r2SCAN predicts that Te on the As site in Ba2MgAs2 (Ibam, orthorhombic) (site fraction 1/12) has a calculated largest gap near EF of 1.052 eV and a calculated energy of the lowest unoccupied state relative to the highest occupied state of 0.000 eV. DD-r2SCANH predicts that Mg on the Zn site in ZnSiO3 (Pnc2, orthorhombic) (site fraction 1/8) has a calculated largest gap near EF of 6.312 eV and a calculated energy of the lowest unoccupied state relative to the highest occupied state of 6.312 eV.